Calculated properties

Formula; Symmetry; System; Theory; Remark; Result
Pt3CaP; Pm; Pt_Ca^{0}, 30-atom cell; GGA-PBEsol; -; DOS within ~0.4 eV of EF 0.385 states/eV per atom
PdMoP2; P63/mmc; neutral P-on-Pd antisite, 32-atom cell; GGA-PBEsol; -; DOS within ~0.4 eV of EF 0.395 states/eV per atom
In9Y2Ca; P4/mmm; O_i^{0}, 24-atom cell; HSE06; -; DOS within ~0.4 eV of EF 0.358 states/eV per atom
Al3Ga3N4As2; P3m1; Pb_Al (next to 3 N), 1 in 9; optB88-vdW; -; DOS within ~0.4 eV of EF 0.090 states/eV per atom
Sn3Ni2IrLa3; P31m; -; AM05; -; DOS within ~0.4 eV of EF 0.535 states/eV per atom
Pt5GeP; P4/mmm; -; LDA; -; DOS within ~0.4 eV of EF 0.461 states/eV per atom
Mo5Nb3CN7; Pm; C_N^{0} (site 3 of 7), 32-atom cell; r²SCAN; -; DOS within ~0.4 eV of EF 0.283 states/eV per atom
Cu3NiCoPt; Cm; -; MS0; -; "DOS within ~0.4 eV of EF 0.505 states/eV per atom; spin polarization around the Fermi energy -27.49 %; maximum site-projected spin moment 2.120 μB"
MoTiC; R3m; Ta_Mo (site 2 of 2), 1 in 8; HISS; -; DOS within ~0.4 eV of EF 0.484 states/eV per atom
Co7Ge2Si2; P3m1; O_i^{0}, 33-atom cell; GGA-PBEsol; -; "DOS within ~0.4 eV of EF 1.050 states/eV per atom; spin polarization around the Fermi energy -23.58 %; total magnetic moment per cell 7.695 μB; maximum site-projected spin moment 0.935 μB"
Zr2MnIr2CuAl2; P-4m2; -; LDA; -; DOS within ~0.4 eV of EF 0.524 states/eV per atom
Mg15Si; P-6m2; V_Mg^{0} (site 3 of 5), 48-atom cell; HSE03; doubtful; DOS within ~0.4 eV of EF 0.356 states/eV per atom
GaPd6La2; C2/m; -; GGA-PBEsol; -; DOS within ~0.4 eV of EF 0.383 states/eV per atom
Zn6ScY; P4/mmm; V_Zn^{0} (next to 2 Sc, 4 Y and 8 Zn), 32-atom cell; optPBE-vdW; -; DOS within ~0.4 eV of EF 0.341 states/eV per atom
Pd3Cd; Pm-3m; -; OFR2; -; DOS within ~0.4 eV of EF 0.879 states/eV per atom
Rh2Ir3; I4/mmm; Cu_Rh, 1 in 10; GGA-PBEsol; -; DOS within ~0.4 eV of EF 1.087 states/eV per atom